Computed values

AuSb [Fm-3m] was studied in the relaxation of a second structure type (r2SCAN), where its calculated functional's gap in the zinc-blende form equals 0.00 eV.
Within the relaxation of a second structure type (r2SCAN), rock-salt PbPo is found to have a calculated functional's gap in the zinc-blende form of 0.39 eV.